First-principles data

Crystal & System & Functional & Remark & Result \\
\hline
crystalline Si3Ge (P-4m2) with 1.9×10²⁰ cm⁻³ of C impurities at 0.521% Si-site occupancy & ordered alloy, neutral dopants in periodic images, 4 Si neighbours, cell of undoped host at r2SCAN, -42m, no SOC & TASK on r2SCAN geometries & not checked against measurements; another form is close in energy, and other methods may prefer it & zone-folding-corrected conduction-band group velocity relative to the undoped band's, at the Fermi level that one electron per dopant would give 1.01; spectral weight of the unfolded conduction band at the hypothetical E_F for n = N_dopant 98 %; relative C weight in conduction-band states at the one-electron-per-dopant filling level 0.1 %; projection of the pristine host conduction band onto the atom the dopant replaces, at the Fermi energy assuming one electron per dopant 0.2 % \\
loss of one O atom from adsorbed MoOCl4 to the Mo(110) surface, leaving MoCl4* and O*, at a CO precoverage of 10.7 per nm² & supercell area of 1.12 nm² & r2SCAN+rVV10//rev-vdW-DF2 & the same calculation in rev-vdW-DF2 missed its lab check on clean surfaces' barriers; the layer rearranges into a higher form than its reference, and a lower one may exist; only an estimate, as no saddle converged; it binds differently on the clean surface; the top lies below the separated reactants or products & ΔE_a,app (covered − clean), with gas-phase reference states 5.75 eV \\
aqueous cleavage of the Si-O bond of Si(OH)3-OB(OH)2 (a cluster model of borosilicate glass) by HF2⁻ with NH4⁺ & associative mechanism, 3 additional explicit waters, preformed etchant complex at 1 mol/L & ωB97M-V/SMD//B3LYP-D4 & this method missed its lab check & Gibbs free energy of association of the separated reactants into the reactant complex at 25 °C 8.4 kJ mol⁻¹; free energy of the Si–F bond-forming transition state TS1 relative to the isolated reactants at 25 °C 37.6 kJ mol⁻¹; G(first intermediate, adduct) − G(separated reactants) at 25 °C 23.3 kJ mol⁻¹; ΔG(TS2, 2 H transfers) vs. separated reactants at 25 °C 37.7 kJ mol⁻¹; ΔG of the second intermediate vs. separated reactants (adduct, 25 °C) 27.2 kJ mol⁻¹; G_rel of the 3rd TS (Si-O bond-breaking step, T = 25 °C, zero at isolated reactants) 30.4 kJ mol⁻¹ \\
Al2O3/GaN(0001) interface & O atom (bonded to 3 Al at 1.74 to 1.83 Å; 3.4 Å from the defect's centre; 1.4 Å into the amorphous Al2O3 from the interface at the N face (000-1) of GaN) at an N dangling bond (backed by three Ga) with O in place of the N (charge 0; 1.2 Å into the GaN from the interface at the N face (000-1) of GaN) in a stack & r2SCAN ΔSCF on HSE06 geometries & atoms' shifts narrowly missed their lab check; one small model of the interface; the glass has partly ordered & E_B − ⟨E_B⟩ for O 1s (average taken inside the amorphous Al2O3 without the defect) -0.08 eV \\
Ge(111), with one H on each top Ge atom & ordered monolayer of the alkyne C12H5F17 (Ge-H* + R-C≡CH → Ge-CH=CHR*, R = 1H,1H,2H,2H-perfluorodecyl) & rev-vdW-DF2 & this kind of calculation missed its lab check & SAM packing density with the lowest energy per adsorbate (2.41 vs 2.89 vs 3.61) 2.89 molecules/nm² \\
short-circuited W(110)/HfO2(001)/W(110) capacitor with a polar Pca2_1 film & 8 cation planes thick, bcc W strained to fit the film, abrupt single-domain model, polarization counted from cubic fluorite, with 1 O removed for each outermost cation at its top interface, polarized toward the top interface & PBEsol with a finer k-mesh on r2SCAN+rVV10 geometries & the same calculation in HSE06 missed its lab check & n-type SBH (polarization away from the interface) 1.41 eV; electron barrier height for polarization directed toward the interface 0.59 eV; Φ_p (P pointing away from the interface) 2.93 eV; p-type Schottky barrier with polarisation pointing towards the interface 3.75 eV \\
O vacancy in amorphous In–Zn–O with a cation ratio In:Zn of 1:1 & N = 162 atoms, sample 4 & DD-PBE0 + transition-state theory with r2SCAN prefactors & a learned potential made the glass; not checked against measurements & log10 of the frequency factor D_0 for diffusion in cm²/s, charge +2, 100–400 °C -1.8 \\
reaction of Nb(CH3O)3F2 with CH3OH to form Nb(CH3O)4F and HF in the gas phase & - & PW6B95-D3(BJ)//ωB97X-D3(BJ) & the same calculation in ωB97M-V missed its lab check on transition metals' reaction enthalpies & H(products) − H(reactants) at 298 K 27.1 kJ mol⁻¹ \\